Calculated properties

| Formula | System | Functional | Remark | Elastic constant C11 [GPa] | Elastic constant C22 [GPa] | Elastic constant C33 [GPa] | Elastic constant C23 [GPa] | Elastic constant C13 [GPa] | Elastic constant C12 [GPa] |
|---|---|---|---|---|---|---|---|---|---|
| polar orthorhombic HfO2 (space group 29) with a cation-site C fraction of 6.25% | 0 GPa, Hf30C2O64 quasirandom supercell, single configuration, single domain, 1-axis on the long axis, 3-axis on the polarization vector as defined from cubic fluorite | GGA-PBEsol | not checked against measurements | 350 | 358 | 372 | 124 | 114 | 130 |
| polar orthorhombic (Pca21) HfO2 with Mg on 6.25% of the cation sites and Ta on 12.5% of the cation sites | stress-free, one quasi-random Hf26Ta4Mg2O64 cell, single domain, axis 1 the long one and 3 along the polarization as counted from fluorite | HSE06 | not checked against measurements | 321 | 402 | 396 | 124 | 81 | 122 |